Simulation summary

## adsorbate-free AlN(10-10), ordered monolayer of the phosphonic acid C10H6F17O3P (R-PO(OH)2 → RPO3H* + H*, R = 1H,1H,2H,2H-perfluorodecyl, H* on a surface anion)
optB88-vdW on rev-vdW-DF2 geometries results
remark: this kind of calculation missed its lab check; at one density or more, protons moved, so the layer isn't quite the equation's product
most stable coverage by energy per molecule (among 2.16, 2.59 and 3.24): 3.24 molecules/nm²

## wurtzite GaN in P63mc, As on N's site next to B on Ga's site, charge +1, spin 1/2, about Cs symmetry, nucleus: Ga with 4 N at 1.95 to 2.10 Å, 3.12 Å from the atom with the most spin
PBEsol on HSE06 geometries results
remark: the isotropic part lacks core polarization
Fermi contact term for ⁶⁹Ga: -12.2 MHz
axial hyperfine coupling constant b of ⁶⁹Ga (with A∥ = a + 2b): 1.92 MHz

## bare tetragonal SrTiO3(001), SrO-ended, ordered monolayer of the thiol C12H26S (R-SH → RS* + H*, R = dodecyl, H* on a surface anion)
rev-vdW-DF2 results
remark: this kind of calculation missed its lab check; at one density or more, protons moved, so the layer isn't quite the equation's product
coverage Γ with the lowest energy per adsorbed molecule (3.3 or 4.95): 3.30 molecules/nm²

## layered hexagonal (held flat) GaN with Ca on 25% of the cation sites and Nb on 12.5% of the cation sites, stress-free, one quasi-random Ga30Ca12Nb6N48 cell
HSE06 on r2SCAN+rVV10 geometries results
remark: this method missed its lab check
computed band-gap energy (counting any defect levels): 2.07 eV

## reaction Al(iPr-amd)Cl* → AlCl* + iPr-amd* on Al-terminated Ni2Al3(10-11), iPr-amd: N,N'-diisopropylacetamidinate
r2SCAN+rVV10//rev-vdW-DF2 results
remark: the same calculation in rev-vdW-DF2 missed its lab check
forward activation barrier from the adsorbed reactant: 1.32 eV

## gas-phase protolysis Sn(N(CH$_3$)$_2$)4 + HCl → Sn(N(CH$_3$)$_2$)3Cl + HN(CH$_3$)$_2$
PW6B95-D3(BJ)//ωB97X-D3(BJ) results
ΔH$_r$(T = 298 K): -101.3 kJ mol⁻¹

## O vacancy with added 2 F near the interface of SiO2 on relaxed Si0.5Ge0.5(001), 0.0 Å from interface 1 on the amorphous SiO$_2$ side
HSE06 results
remark: one site in one model; not checked against measurements
energy released on binding 2 free F atoms at constant charge 0: 9.60 eV
binding energy of 2 F atoms with respect to free atoms, positive for bound, Fermi level at the Si$_{0.5}$Ge$_{0.5}$ valence-band edge: 9.60 eV
E$_b$ relative to 2 isolated F atoms (E$_b$ > 0 if bound), E$_F$ at midgap of Si$_{0.5}$Ge$_{0.5}$: 9.60 eV
energy released on binding 2 free F atoms, E$_F$ = E$_{CBM}$ of Si$_{0.5}$Ge$_{0.5}$: 9.60 eV

## amorphous In-Zn oxide (In:Zn = 2:1), Zn atom (bonded to 4 O; 2.94 Å from the defect) at an O vacancy holding two H (charge 0; as two H on metals; the missing O was bonded to 1 In and 2 Zn; nearest metals Zn at 2.0 Å, In at 2.1 Å, Zn at 2.3 Å, In at 3.4 Å and In at 3.4 Å)
LAK on r2SCAN geometries results
remark: such values missed their lab check; a learned potential made the glass
C_Q (e²qQ/h) of ⁶⁷Zn: 16.5 MHz

## non-crystalline In–Ga–Zn oxide with [In]:[Ga]:[Zn] = 3:1:1, Zn atom (bonded to 3 O and 1 H; to 4 O without the defect; 1.69 Å from the defect) at an O vacancy with one H 2.2 Å away (charge -1; as H on metal; the missing O was bonded to 2 In and 1 Zn; the metals nearest to the vacant site are In at 1.6 Å, Zn at 1.7 Å, In at 2.4 Å, Ga at 3.3 Å and In at 3.5 Å)
r²SCAN results
remark: such values missed their lab check; a learned potential made the glass; it may ionize in a larger cell; metals trap two of the electrons, and in HSE06 such forms are almost never as stable as charge +1; the sign means little, as η is near 1
C_Q (e²qQ/h) of ⁶⁷Zn: -9.6 MHz
electric-field-gradient (EFG) asymmetry η: 0.97

## fluorinated wurtzite ZnO(10-10), with 11.9 F per nm², surface Zn atom (bonded to 3 F and O, and to Cl of the adsorbate; 1.3 Å below the adsorbate-free surface's top heavy atom) beside intact adsorbed MoO2Cl2, coverage 0.75 per nm²
r2SCAN ΔSCF on r2SCAN+rVV10 geometries results
remark: its lab check passed, but had no case like this; the surface is metastable, as it has a lower form; partly dissociated, with a bond stretched by over 18%; at best metastable, as a reacted form is lower; a bond of the surface opens
ΔE$_B$(Zn 2p3/2) relative to the substrate line: 0.37 eV
Zn 2p3/2 initial-state shift vs. the substrate line: -0.40 eV
final-state (screening) contribution to the Zn 2p3/2 binding energy shift from the substrate line: 0.77 eV

## zinc-blende GaP in F-43m, Te on P's site next to interstitial H, charge 0, atom: Te with 4 Ga at 2.61 to 3.03 Å, part of the defect
PBEsol ΔSCF on r2SCAN geometries results
remark: such values missed their lab check, which had only other elements; one k-point can split like atoms by about 0.3 eV
Te 3d BE shift referenced to the tellurium-on-phosphorus defect with charge +1: -0.63 eV

## 4H-SiC in P63mc, C on Si's site next to interstitial C, 4H polytype, charge +1, spin 1/2, on the quasi-cubic site of Si, about Cs symmetry, nucleus: C with 3 C at 1.40 to 1.52 Å, part of the defect and with the most spin
HSE06 results
smallest-magnitude principal component of the carbon-13 HFC tensor: 45.4 MHz
A(¹³C) principal value (second largest in magnitude): 47.2 MHz
¹³C hyperfine tensor eigenvalue with the largest absolute value: 238 MHz
core contribution to A$_{iso}$(¹³C): -76.0 MHz

## the reaction Ni(iPr-dad)2(g) + 9 HCHO(g) → Ni(s) + 7 CH3CCH(g) + 4 HCN(g) + 9 H2O(g), iPr-dad: 1,4-diisopropyl-1,4-diazabutadiene
r2SCAN+rVV10//rev-vdW-DF2 results
remark: this method missed its lab check, putting depositions too far uphill
ZPE-uncorrected reaction energy (electronic energies only): 10.13 eV
ΔG$_{rxn}$ (200 °C, each gas at 1 bar): 1.41 eV
ΔG$_{rxn}$ (300 °C, each gas at 1 bar): -0.28 eV
ΔG$_{rxn}$ (400 °C, each gas at 1 bar): -1.97 eV

## Si(100)-p(2×2) (clean, buckled dimers), Cl atom (bonded to Mo, and to Si of the surface) of intact adsorbed MoO2Cl2, areal coverage of 0.85 per square nanometer
PBEsol ΔSCF on r2SCAN+rVV10 geometries results
remark: its lab check passed, but had no case like this; at best metastable, as a reacted form is lower
Cl 2p3/2 binding energy (referenced to the vacuum level of the adsorbate-free surface, calibrated to one measured line): 204.62 eV

## H loss from adsorbed AlH(CH$_3$)$_2$ to give Al(CH$_3$)$_2$* and H* on the Al/Ni termination of NiAl(110) in the presence of preadsorbed Ni (22.4 atoms nm⁻²), surface cell area 0.94 nm²
harmonic transition-state theory on r2SCAN+rVV10//rev-vdW-DF2 results
remark: the same calculation in rev-vdW-DF2 missed its lab check on clean surfaces' barriers; may include the slab's own magnetism; an adsorbed state may be short-lived
log₁₀(k_−1/s⁻¹), reverse step, per site with θ = 1 for each reacting adsorbate, T = 300 °C: 9.4

## Y/W co-substituted Pca2₁ HfO$_2$ (Y on 6.25% of cation sites, W on 3.12% of cation sites), zero pressure, one Hf$_{29}$Y$_2$WO$_{64}$ SQS
HSE06 on r2SCAN+rVV10 geometries results
remark: not checked against measurements
computed band-gap energy (counting any defect levels): 3.94 eV